Calculated properties

Within MACE-MPA-0 (machine-learned potential), Sn3Sc2Se6 (P-31m) is found to have a volume of 27.7 Å³ per atom.

Within LDA, VMoP2 (P63/mmc) is found to have a volume of 13.3 Å³ per atom.

Within MACE-MPA-0+D3(BJ) (machine-learned potential), Br6C2Zn (P2_1/c, no. 14) (pressurized to 2 GPa) is found to have a volume of 27.2 Å³ per atom.

Within SevenNet-l3i5 (machine-learned potential), NiPb4 (P3_121, no. 152) is found to have a volume of 27.1 Å³ per atom.

MnFePtCo (Imm2) (-1.2% uniaxial strain along [100]) was studied in SevenNet-l3i5 (machine-learned potential), where its volume equals 12.0 Å³ per atom.

Within GGA-PBEsol, Mg2NbO3 (C2/m, no. 12) (remark: doubtful: it relaxed to a cell whose proportions differ from the given one's by over 8%) is found to have a volume of 9.9 Å³ per atom.

In2SSe (P2/m, no. 10) was studied in GGA-PBEsol, where its volume equals 24.1 Å³ per atom.

Ca2N5W2 (C2/m, no. 12) was studied in r²SCAN, where its volume equals 14.6 Å³ per atom.